First-principles data

SrMnSb2 in P4/nmm, +1.5% biaxial strain in the (001) plane, other dimensions held by DFT (r2SCAN) => average nearest-neighbour interatomic distance 3.044 Å, shortest Sr–neighbor distance in the first coordination shell 3.461 Å, maximum first-shell bond length around strontium 3.913 Å
CdSnS2 in Pmmm, on the lattice of SnPbS2 by DFT (r2SCAN) => average nearest-neighbour interatomic distance 2.887 Å, average distance from the Cd site to its 6 nearest neighbors 2.890 Å
indium monoselenide, free-standing 2D crystal, uniaxial Δa/a_0 = +1.6% at fixed transverse dimensions, with a the shortest lattice vector by DFT (r2SCAN) => average nearest-neighbour interatomic distance 2.654 Å, thickness excluding van der Waals radii 5.294 Å, shortest In–neighbor distance in the first coordination shell 2.654 Å, maximum first-shell bond length around indium 2.799 Å
NiCu2Al3 in No. 123, at the lattice parameters of AuCu2Al3 by DFT (r2SCAN) => average nearest-neighbour interatomic distance 2.650 Å, average distance from the Ni site to its 10 nearest neighbors 2.651 Å
cadmium tin arsenide in No. 40, +1.5% biaxial (001) strain at constant perpendicular cell length by DFT (r2SCAN) => average nearest-neighbour interatomic distance 2.629 Å, shortest Sn–neighbor distance in the first coordination shell 2.563 Å, maximum first-shell bond length around tin 2.752 Å
RhCuSn3 in I4mm, on the lattice of RhCuAl3 by DFT (r2SCAN) => average nearest-neighbour interatomic distance 2.578 Å, average distance from the Sn site to its 10 nearest neighbors 2.663 Å
Ta2Se3 in P21/m, +3% biaxial strain in the (001) plane, other dimensions held by DFT (r2SCAN) => average nearest-neighbour interatomic distance 2.591 Å, shortest Se–neighbor distance in the first coordination shell 2.529 Å, maximum first-shell bond length around selenium 3.300 Å
TiNbMoCu in No. 47, +1.5% biaxial (001) strain at constant perpendicular cell length by DFT (r2SCAN) => average nearest-neighbour interatomic distance 2.735 Å, shortest Ti–neighbor distance in the first coordination shell 2.705 Å, maximum first-shell bond length around titanium 3.282 Å
ZrHf4Co in No. 123, +2.4% uniaxial deformation along [001], cell otherwise fixed by DFT (r2SCAN) => average nearest-neighbour interatomic distance 2.935 Å, shortest Zr–neighbor distance in the first coordination shell 3.172 Å, maximum first-shell bond length around zirconium 3.282 Å
V3In in Cmcm, on the lattice of V3Al by DFT (r2SCAN) => average nearest-neighbour interatomic distance 2.515 Å, average distance from the In site to its 14 nearest neighbors 2.818 Å
α-quartz SiO2 in P3221, +3.6% shear strain between [11-20] and [0001] by hybrid DFT (HSE06) => average nearest-neighbour interatomic distance 1.608 Å, shortest O–neighbor distance in the first coordination shell 1.603 Å, maximum first-shell bond length around oxygen 1.617 Å
Fe6GaGe in No. 123, +3% biaxial (001) strain at constant perpendicular cell length by DFT-PBEsol => average nearest-neighbour interatomic distance 2.578 Å, shortest Fe–neighbor distance in the first coordination shell 2.576 Å, maximum first-shell bond length around iron 2.617 Å
Ta3Hf2W3 in No. 71, at the lattice parameters of Ta3Nb2W3 by DFT (r2SCAN) => average nearest-neighbour interatomic distance 2.737 Å, average distance from the Hf site to its 14 nearest neighbors 3.045 Å
V3Mn4Si in No. 166, +2% uniaxial deformation along [1-100], cell otherwise fixed by DFT-PBEsol => average nearest-neighbour interatomic distance 2.429 Å, shortest V–neighbor distance in the first coordination shell 2.413 Å, maximum first-shell bond length around vanadium 2.891 Å
MnZn4Sn in No. 160, at the lattice parameters of MnCu4Sn by DFT-PBEsol => average nearest-neighbour interatomic distance 2.551 Å, average distance from the Zn site to its 6 nearest neighbors 2.427 Å
Ba3Mn2FeO9 in No. 156, +1.5% biaxial (0001) strain at constant perpendicular cell length by DFT (r2SCAN) => average nearest-neighbour interatomic distance 2.047 Å, shortest Fe–neighbor distance in the first coordination shell 1.892 Å, maximum first-shell bond length around iron 2.189 Å
Ca2Au5Al2 in No. 123, +1% biaxial (100) strain at constant perpendicular cell length by DFT (r2SCAN) => average nearest-neighbour interatomic distance 2.730 Å, shortest Au–neighbor distance in the first coordination shell 2.531 Å, maximum first-shell bond length around gold 3.273 Å
Cu2MnGeS4 in No. 121, +2% biaxial (001) strain at constant perpendicular cell length by DFT (r2SCAN) => average nearest-neighbour interatomic distance 2.306 Å, shortest Cu–neighbor distance in the first coordination shell 2.324 Å, maximum first-shell bond length around copper 2.324 Å
dihafnium sulfide in No. 194, -2.4% uniaxial deformation along [1-100], cell otherwise fixed by DFT (r2SCAN) => average nearest-neighbour interatomic distance 2.604 Å, shortest S–neighbor distance in the first coordination shell 2.604 Å, maximum first-shell bond length around sulfur 2.615 Å
Sc2Fe3Ir in No. 166, up-up-down spin configuration by DFT-PBEsol => average nearest-neighbour interatomic distance 2.580 Å
LaH2Br in No. 166, at the lattice parameters of LaH2I by r²SCAN+D3(BJ) => average nearest-neighbour interatomic distance 2.549 Å, average distance from the Br site to its 7 nearest neighbors 3.136 Å
Pt2Ni3Pb4 in No. 156, -2.25% biaxial (0001) strain at constant perpendicular cell length by DFT (r2SCAN) => average nearest-neighbour interatomic distance 2.616 Å, shortest Pb–neighbor distance in the first coordination shell 2.452 Å, maximum first-shell bond length around lead 2.893 Å
LaTeF in No. 129, at the lattice parameters of SmTeF by DFT-PBEsol => average nearest-neighbour interatomic distance 2.749 Å, average distance from the La site to its 4 nearest neighbors 2.543 Å
Sr2SH2 in No. 164, +2.25% shear, axes [1-100] and [0001] by hybrid DFT (HSE06) => average nearest-neighbour interatomic distance 2.605 Å, shortest S–neighbor distance in the first coordination shell 2.970 Å, maximum first-shell bond length around sulfur 3.004 Å
La6GePb2 in No. 38, at the lattice parameters of La6GeSb2 by DFT (r2SCAN) => average nearest-neighbour interatomic distance 3.160 Å, average distance from the Pb site to its 9 nearest neighbors 3.410 Å
C6F4I2 in No. 14, +2% biaxial (001) strain at constant perpendicular cell length by HSE06+D3 => average nearest-neighbour interatomic distance 1.466 Å, shortest F–neighbor distance in the first coordination shell 1.337 Å, maximum first-shell bond length around fluorine 1.337 Å
hafnium triselenide in No. 11, +1.5% uniaxial deformation along [010], cell otherwise fixed by HSE06+D3 => average nearest-neighbour interatomic distance 2.524 Å, shortest Se–neighbor distance in the first coordination shell 2.342 Å, maximum first-shell bond length around selenium 2.859 Å
MoIrAu in No. 11, at the lattice parameters of MoIrNi by DFT (r2SCAN) => average nearest-neighbour interatomic distance 2.624 Å, average distance from the Au site to its 12 nearest neighbors 2.671 Å
Ag5Pt4Ni in Pmmm, on the lattice of Co5Pt4Ni by DFT-PBEsol => average nearest-neighbour interatomic distance 2.541 Å, average distance from the Ag site to its 12 nearest neighbors 2.602 Å
Mo2GeSe6 in No. 12, at the lattice parameters of Mo2PtSe6 by r²SCAN+rVV10 => average nearest-neighbour interatomic distance 2.524 Å, average distance from the Ge site to its 6 nearest neighbors 2.534 Å
Y3Ni2MnAl3 in No. 189, 120-degree spiral spin configuration by DFT-PBEsol => average nearest-neighbour interatomic distance 2.692 Å
Cu2PbSe2Te in Imm2, on the lattice of Cu2GeSe2Te by DFT (r2SCAN) => average nearest-neighbour interatomic distance 2.403 Å, average distance from the Pb site to its 4 nearest neighbors 2.762 Å